CuInP2Se6 monolayer isostructural with monolayer CuInP2S6, +4% in-plane biaxial strain, coherent polarization reversal, lattice parameters held fixed | r2SCAN (remark: not checked against measurements) | switching energy barrier 155.20 meV per 10-atom cell